| crystal | space group | method | result |
|---|---|---|---|
| Co5Pd | #65 | r2SCAN meta-GGA | Pd magnetic moment 0.27 μ_B |
| RbGeVTe3 | #11 | r2SCAN+rVV10 | V magnetic moment 2.08 μ_B |
| C18H34N4NiO14 | P-1 | r2SCAN+rVV10 | Ni magnetic moment 1.68 μ_B |
| Sc2TiCo5Si2 | #127 | r2SCAN meta-GGA | Sc magnetic moment -0.21 μ_B; Ti magnetic moment -0.34 μ_B; Si magnetic moment -0.04 μ_B |
| Cr3S4 | #227 | r2SCAN meta-GGA | S magnetic moment -0.13 μ_B |
| RbK2Cu2Cl6 | #12 | r2SCAN+rVV10 | Cu magnetic moment 0.34 μ_B |
| AmB4O8 | #15 | r2SCAN meta-GGA | Am magnetic moment 4.84 μ_B |
| NaU(SO4)2·H2O | #154 | r2SCAN+U | U magnetic moment 2.59 μ_B |
| BaZnMnF6 | P312 | r2SCAN+U | Mn magnetic moment 4.26 μ_B |
| Li2EuYF8 | #82 | r2SCAN meta-GGA | Eu magnetic moment 5.90 μ_B |
| brannerite-type UTi2O6 | - | r2SCAN+U | U magnetic moment 1.68 μ_B |
| C16H28N2NiO8 | P-1 | r2SCAN+rVV10 | N magnetic moment 0.05 μ_B; Ni magnetic moment 1.61 μ_B |